Calculated properties

transition-state theory on HSE06-D3(BJ)//r²SCAN+rVV10 predicts that the reaction [C2H3O2]* + Ru(tmm)(CO)3 → [C2H3O2]Ru(tmm)(CO)2* + CO (Ru(tmm)(CO)3 = tricarbonyl(trimethylenemethane)ruthenium) at a full inhibitor layer of acetic acid (bound by AcOH + OH* → C2H3O2* + H2O; 6.7 per nm²) on a-HfO2 with an OH site density of 6.7 sites/nm² (surface cell area 1.19 nm², p = 10 Pa) (remark: not checked against measurements; one patch of a glass that a learned potential made; with estimated vibrations) has a Arrhenius activation energy of desorption of the gaseous product (250 °C) of 0.20 eV and a log10 of the rate constant of desorption of the gaseous product in s⁻¹ (250 °C) of 12.0.
DFT-PBEsol predicts that Lu-doped wurtzite GaN with Lu on 16.7% of cation sites (+1% biaxially strained (0001) film, disorder represented by a single Ga40Lu8N48 SQS, concerted polarization flip through the flat-layered hexagonal structure) (remark: not checked against measurements) has a switching barrier of 383.1 meV per formula unit, an energy of the reversed state relative to the start, with the dopants left in place of 0.9 meV per formula unit and a spontaneous polarization (half the charge switched along c) of 118.7 μC/cm².
DFT (r2SCAN) gives a Ga atom (bonded to 4 O; 3.56 Å from the defect) at interstitial H (charge -1; as a hydroxyl; nearest metals Ga at 2.4 Å, In at 2.6 Å, Ga at 2.9 Å, Ga at 3.0 Å and Ga at 3.1 Å) in indium gallium oxide (amorphous, 1 In per 1 Ga) (remark: such values missed their lab check; a learned potential made the glass; metals trap two of the electrons, and in HSE06 such forms are almost never as stable as charge +1; includes a lasting rearrangement of the glass) a quadrupole coupling C_Q of ⁷¹Ga of 16.1 MHz and a field-gradient asymmetry η of 0.78.
DD-r²SCAN predicts that the O–vacancy complex (O_i–V_Si) in diamond cubic Si (total magnetic moment 0 μB for q = 0 and 1 μB for q = -1) has a mass-weighted displacement ΔQ between the charge states (0/-1) of 2.00 amu^½ Å and a largest displacement of an atom between the charge states (0/-1) of 0.16 Å.
ωB97X-D3(BJ) gives the gas-phase formation of W(CH3O)F5 and HF from WF6 and CH3OH by protonolysis an activation entropy at 298 K and 1 bar (from separated reactants, singlet path) of -149.3 J/(mol K) and a zero-point contribution to the activation enthalpy (from separated reactants, singlet path) of -0.4 kJ/mol.
DFT (r2SCAN) predicts that interstitial oxygen at the coincidence boundary between NiAl(110) and the Ta-terminated (0001) surface of WC-type TaN (1 solute per 1.51 nm², 13:20 surface unit cell match, twist angle 16.1°, TaN strain 1.5% and -0.6%) (remark: this method missed its lab check; an idealized interface, with no sites tried inside the TaN; the host has moments that may be an artifact; the conductor would break within itself first) has a Rice-Wang change in the work of separation per solute atom (negative if embrittling) (solute on the TaN fracture surface) of -2.63 eV and a change in the work of separation per area (solute on the TaN fracture surface) of -0.28 J/m².
r²SCAN on r²SCAN+rVV10 geometries gives La dopant on the Al sublattice at the (11-20)-plane 180° domain wall in wurtzite AlN (IDB in the armchair configuration, defect charge q = 0, DW area of 107 Å² per defect) (remark: not checked against measurements) a size of its energy difference between the two domains of 0.000 eV.
ωB97M-V/SMD//B3LYP-D4 with 12 explicit outer waters and a learned potential's vibrations gives the aqueous conversion of [Ti(H2O)7]⁴⁺ (capped trigonal prismatic, singlet) to [Ti(H2O)8]⁴⁺ (square antiprismatic, singlet) (water gained or lost referenced to the liquid) (remark: not checked against measurements; unsure by about 10 kJ/mol) a standard Gibbs energy change at 25 °C of 31.0 kJ/mol.
LAK on r²SCAN geometries predicts that an O vacancy holding one H (charge 0; as H on metal; the missing O was bonded to 1 Ga and 3 Zn; nearest metals Ga at 1.7 Å, Zn at 2.1 Å, Zn at 2.1 Å, Zn at 2.5 Å and Ga at 3.2 Å) in gallium zinc oxide (amorphous, 1 Ga per 5 Zn) (remark: not checked against measurements; a learned potential made the glass; this form is never the stable one in HSE06) has a standard deviation of the whole ESR pattern from In, Ga and H hyperfine splittings of 90.0 mT, a standard deviation of the whole ESR pattern from In, Ga and H hyperfine splittings (without the nucleus that adds most) of 1.1 mT and a participation ratio of the spin (as a share of a cell of about 150 atoms) of 0.039.
CCSD(T)//PBE0-D3(BJ) gives the gas-phase reaction SbH2(NHtBu) → SbH2(NH2) + Me2C=CH2 (remark: not checked against measurements) an activation enthalpy at 298 K (one step) of 274.2 kJ/mol.
RPBE//PBE0-D3(BJ) predicts that the gas-phase reaction Al(EtCp)I2 → AlHI2 + cyclo[C(CHCH3)CHCHCHCH] (remark: the same calculation in ωB97M-V missed its lab check on main-group barriers; a bond opens before this saddle, over an unknown barrier) has an activation enthalpy at 298 K (one step) of 153.1 kJ/mol.
HSE06-D3(BJ)//r²SCAN+rVV10 gives the reaction [C4H9S]* + MoO2Cl2 → Cl* + [C4H9S]MoO2Cl at a full inhibitor layer of butanethiol (bound by BuSH + OH* → C4H9S* + H2O; 3.0 per nm²), less one molecule per cell, on hydroxylated m-ZrO2(-111) slab carrying 4.5 bridging OH per nm² (surface cell area 1.33 nm²) (remark: not checked against measurements) a reaction energy (from the separated reactants to the separated products) of 0.18 eV.
RPBE ΔSCF on r²SCAN+rVV10 geometries predicts that a C atom (in C9H15Pt; bonded to 3 C and Pt, and to Ru of the surface) of the adsorbed product of the step Pt(MeCp)Me3 → C9H15Pt* + H* (Pt(MeCp)Me3 dissociates at a C-H bond of the ring's methyl) on (2×2)-O/Ru(0001) (0.25 ML, hcp hollow) (adsorbed at a surface density of 0.99 × 10¹⁴ per cm²) (remark: its lab check passed, but had no case like this; the product may have lower forms) has a core-level C 1s binding energy (from the Fermi level, calibrated to one measured line) of 284.82 eV.
HSE06 on r²SCAN+rVV10 geometries gives layered hexagonal (held flat) GaN with Ge on 18.8% of the cation sites and compensating vacancies on 6.25% of the cation sites (stress-free, one quasi-random Ga36Ge9N48 cell) (remark: not checked against measurements) a highest filled level relative to the wurtzite phase's (aligned at the anions) of -0.03 eV and a lowest empty level relative to the wurtzite phase's (aligned at the anions) of -0.10 eV.
hybrid DFT (HSE06) predicts that the N–Ga complex (N_O–Ga_Zn) in InGaZnO4 (space group P2/m) (Ga and Zn ordered in rows, charge +1, spin 1/2, on the O site with 2 Ga and 2 Zn at a mean 2.03 Å, about Cs symmetry, nucleus: O with 2 Ga at 1.89 to 2.17 Å and 2 Zn at 1.96 to 1.99 Å, 2.79 Å from the atom with the most spin, mean of 2 alike) (remark: the sign means little, as η is near 1) has a quadrupole coupling eQVzz/h of ¹⁷O of 2.53 MHz and a field-gradient asymmetry η of 0.97.
r²SCAN ΔSCF on HSE06 geometries gives an added F atom (bonded to 1 Ga at 1.88 Å and 1 In at 2.27 Å with an angle of 128°; 2.6 Å into the amorphous InGaZnO4 from the interface) at an O vacancy with added F (charge +1; 2.6 Å into the amorphous InGaZnO4 from the interface) in a stack of amorphous HfO2 on an amorphous InGaZnO4 substrate (remark: atoms' shifts narrowly missed their lab check; one small model of the interface; includes a wider rearrangement of the stack) a core-level F 1s binding energy (from the valence band maximum of amorphous InGaZnO4, calibrated to one measured line) of 683.97 eV.